Computed values

Compound & System & Method & C-H distance in the transition state (breaking bond) [Å] & Magnitude of the transition state's imaginary frequency (rigid slab) [cm-1] & Net Bader charge on the adsorbate in the transition state [e] & Zero-point correction to the forward barrier [eV] \\
\hline
reaction Ru(CH2CHCHCH2)(PhEt)* → Ru(cyclo[C(CHCH3)CHCHCHCHCH])(CH2CHCHCH2)* + H* on Ru(0001) precovered with 0.6 PhEt per nm² & 1.59 nm² cell, PhEt: ethylbenzene & rev-vdW-DF2 & 1.42 & 750 & -0.49 & -0.12 \\
cyclo[CH$_2$CH$_2$CH$_2$CH$_2$CHCH]* + * → cyclo[CH$_2$CH$_2$CH$_2$CHCHCH]* + H* over Mo(111) & - & rev-vdW-DF2 & 1.49 & 838 & -0.87 & -0.12 \\